Simulation summary

[transition-state theory on optB88-vdW//r2SCAN+rVV10] amorphous Al2O3 with 7.2 OH per nm², reaction O-[C2H6ClSi]* + MoO2Cl2 → O-MoOCl2(O[C2H6ClSi])* at a full inhibitor layer of dichlorodimethylsilane (bound by SiMe2Cl2 + H* → SiC2H6Cl* + HCl; 3.6 per nm²), less one molecule per cell,, 1.11 nm² cell, gas at 10 Pa (remark: not checked against measurements; one patch of a glass that a learned potential made; the product can fall back, so it assumes a further step that takes 1 s; the slab has a lower form; with estimated vibrations): common logarithm of the net per-site reaction rate in s⁻¹ at 250 °C, competition from other reactions ignored = -3.8, common logarithm of the net per-site reaction rate in s⁻¹ at 400 °C, competition from other reactions ignored = -6.0, common logarithm of the net per-site reaction rate in s⁻¹ at 550 °C, competition from other reactions ignored = -7.5
[transition-state theory on r2SCAN+rVV10] clean TiN(100), reaction [C2H5O]* + RuCp2 → C5H5* + [C2H5O]Ru(C5H5) (RuCp2 = bis(cyclopentadienyl)ruthenium) at a full inhibitor layer of ethanol (bound by EtOH → C2H5O* + ½ H2; 6.7 per nm²), 1.78 nm² cell, gas at 10 Pa (remark: not checked against measurements; from a constrained structure, not a true saddle; the final products' energy is unknown; with estimated vibrations): common logarithm of the net per-site reaction rate in s⁻¹ at 150 °C, competition from other reactions ignored = -74.5, common logarithm of the net per-site reaction rate in s⁻¹ at 250 °C, competition from other reactions ignored = -60.2, common logarithm of the net per-site reaction rate in s⁻¹ at 350 °C, competition from other reactions ignored = -50.4
[transition-state theory on rev-vdW-DF2//r2SCAN+rVV10] clean W(110) surface, reaction Hf(MeCp)2Me(OMe) → C14H19HfO* + H* (by C-H scission; Hf(MeCp)2Me(OMe) = methoxo(methyl)bis(methylcyclopentadienyl)hafnium) at a full inhibitor layer of 3-hexyne (bound by hexyne → C6H9* + ½ H2; 3.4 per nm²), 1.48 nm² cell, gas at 10 Pa (remark: not checked against measurements; a product has no bond to the surface, and might desorb; assumes that the H is carried off; with estimated vibrations): common logarithm of the net per-site reaction rate in s⁻¹ at 150 °C, competition from other reactions ignored = -18.8, common logarithm of the net per-site reaction rate in s⁻¹ at 250 °C, competition from other reactions ignored = -16.1, common logarithm of the net per-site reaction rate in s⁻¹ at 350 °C, competition from other reactions ignored = -14.1
[transition-state theory on rev-vdW-DF2//r2SCAN+rVV10] clean Mo(110) surface, reaction [C4H9S]* + SiH2(NEt2)2 → NEt2* + [C4H9S]SiH2(NEt2) (SiH2(NEt2)2 = bis(diethylamino)silane) at a full inhibitor layer of butanethiol (bound by BuSH → C4H9S* + ½ H2; 5.9 per nm²), 1.54 nm² cell, gas at 10 Pa (remark: not checked against measurements; a structure isn't fully relaxed; from a constrained structure, not a true saddle; the final products' energy is unknown; with estimated vibrations): common logarithm of the net per-site reaction rate in s⁻¹ at 150 °C, competition from other reactions ignored = -87.4, common logarithm of the net per-site reaction rate in s⁻¹ at 250 °C, competition from other reactions ignored = -71.4, common logarithm of the net per-site reaction rate in s⁻¹ at 350 °C, competition from other reactions ignored = -60.4